At the r2SCAN meta-GGA level, the (211) surface of skutterudite RhP3 (P termination above P, P and P) shows a work function of 5.12 eV.